DFT results

ordered Sn0.5Si0.5O2 (space group I-4), +4.5% biaxial strain in the (001) plane by GGA-PBEsol => lowest q = 0 optical phonon frequency ν_opt (minus sign if imaginary) 111.6 cm^-1
Ag2HfWO6 (space group R-3) by r²SCAN+D3(BJ) => lowest q = 0 optical phonon frequency ν_opt (minus sign if imaginary) 72.67 cm^-1, ⟨ε∞⟩ 6.185, static refractive index n(0) averaged over directions 2.487, signed birefringence (nε − nω) -0.011
LiRh (space group P-6m2) by MACE-MPA-0 (machine-learned potential) => lowest q = 0 optical phonon frequency ν_opt (minus sign if imaginary) 148.6 cm^-1
Pd3In (space group Pm-3m), -1.5% biaxial strain in the (111) plane by MACE-MPA-0 (machine-learned potential) => lowest q = 0 optical phonon frequency ν_opt (minus sign if imaginary) 103.5 cm^-1
ordered InAs0.875Sb0.125 (space group P-4m2) by PET-OMat-S+D3(BJ) (machine-learned potential) => lowest q = 0 optical phonon frequency ν_opt (minus sign if imaginary) 42.75 cm^-1, mean phonon thermal conductivity κph at a temperature of 300 K 12.02 W m-1 K-1, κL perpendicular to c at 300 K 11.86 W m-1 K-1, c-axis lattice thermal conductivity at 300 K 12.35 W m-1 K-1, direction-averaged lattice contribution to the thermal conductivity at 300 K with every element isotopically pure 12.05 W m-1 K-1
V4NiPd (space group Cmmm), +1.5% biaxial strain in the (001) plane by HSE => lowest q = 0 optical phonon frequency ν_opt (minus sign if imaginary) 71.23 cm^-1
tetracyanoethylene (space group P2_1/c), at 1 GPa by r²SCAN+D3(BJ) => lowest q = 0 optical phonon frequency ν_opt (minus sign if imaginary) 50.30 cm^-1
K2SrZn2S4 (space group C2/m) by HSE => lowest q = 0 optical phonon frequency ν_opt (minus sign if imaginary) 55.02 cm^-1
LaCuO (space group P4/nmm), on the lattice of LaAuO by GGA-PBEsol => lowest q = 0 optical phonon frequency ν_opt (minus sign if imaginary) -60.92 cm^-1
TiTaAl2 (space group Cmmm) by r²SCAN => lowest q = 0 optical phonon frequency ν_opt (minus sign if imaginary) 130.9 cm^-1, e-ph coupling constant 0.436, electronic mean free path ℓ at 300 K 7.419 nm
SrAl4S7 (space group C2/c), -2% uniaxial strain along [010] by r²SCAN => lowest q = 0 optical phonon frequency ν_opt (minus sign if imaginary) 40.48 cm^-1, ⟨ε∞⟩ 4.156, static refractive index n(0) averaged over directions 2.038
silicon tetrabromide (space group I-42m) by HSE06+D3 => lowest q = 0 optical phonon frequency ν_opt (minus sign if imaginary) 28.86 cm^-1
SrAl2Te2Se2 (space group Pnc2) by GGA-PBEsol => lowest q = 0 optical phonon frequency ν_opt (minus sign if imaginary) 40.49 cm^-1, ⟨ε∞⟩ 6.771, static refractive index n(0) averaged over directions 2.602
K2GeSnBi2 (space group P3m1) by PET-MAD-S 1.6 (machine-learned potential) => lowest q = 0 optical phonon frequency ν_opt (minus sign if imaginary) 29.30 cm^-1
MgAlGaSnAs4 (space group I-4), at 4 GPa by GGA-PBEsol => lowest q = 0 optical phonon frequency ν_opt (minus sign if imaginary) 54.43 cm^-1
ordered In0.5Ga0.5As0.5P0.5 (space group P-4m2), +1.5% uniaxial strain along [001], other dimensions held by HSE => lowest q = 0 optical phonon frequency ν_opt (minus sign if imaginary) 55.09 cm^-1